Crystal, Space group, Case, Method, Result
Hf4Zr2FeAs2, Amm2, -1% uniaxial strain along [010], DFT-r2SCAN, "density of states within about 0.2 eV of the Fermi level 0.816 states/eV per atom; energy relative to the unstrained cell 1.196 meV/atom; uniaxial stress, positive in tension -1.659 GPa"
OsTa4, I4/m, -, DFT-r2SCAN, elastic constant C33 372.3 GPa; elastic constant C44 101.2 GPa; Poisson's ratio (Hill average) 0.329; longitudinal speed of sound in a polycrystal 4.535 km/s; transverse speed of sound in a polycrystal 2.289 km/s; elastic Debye temperature 296.7 K